Calculated properties

compound	space group	system	method	remark	result
WSi2	I4/mmm	C11b structure, in biaxial tension in (110), equal strains in the plane, free along its normal	r²SCAN	past the first instability in r2SCAN	strain normal to the plane (at 10% biaxial strain) -3.0 %; strain normal to the plane (at 12% biaxial strain) -3.6 %; strain normal to the plane (at 14% biaxial strain) -4.3 %; strain normal to the plane (at 16% biaxial strain) -5.0 %; strain normal to the plane (at 18% biaxial strain) -5.9 %
NiSi	Pnma	MnP-type structure, axes b < a < c, in biaxial tension in (001), equal strains in the plane, free along its normal	r²SCAN	-	strain normal to the plane (at 10% biaxial strain) -12.4 %; strain normal to the plane (at 11.2% biaxial strain) -14.2 %; strain normal to the plane (at 11.7% biaxial strain) -14.9 %; strain normal to the plane (at 12% biaxial strain) -15.2 %; strain normal to the plane (at 12.5% biaxial strain) -15.8 %; strain normal to the plane (at 13% biaxial strain) -16.3 %
Mo	Im-3m	under a constant hydrostatic pressure of 4 GPa, in shear on (112) along [-1-11], other stresses relaxed, stress and strain counted from the hydrostatic state	r²SCAN	-	strain normal to the plane (at 1.4% shear strain) -0.1 %; strain normal to the plane (at 3.5% shear strain) -0.3 %; strain normal to the plane (at 7% shear strain) -0.3 %; strain normal to the plane (at 10.5% shear strain) -0.2 %; strain normal to the plane (at 14% shear strain) 0.1 %; strain normal to the plane (at 17.5% shear strain) 0.4 %
rhombohedral LiTaO₃	R3c, rhombohedral	LiNbO3-type structure, in shear on (01-12) along [0-111], other stresses relaxed	r²SCAN	-	strain normal to the plane (at 19.2% shear strain) 4.8 %; strain normal to the plane (at 21% shear strain) 10.8 %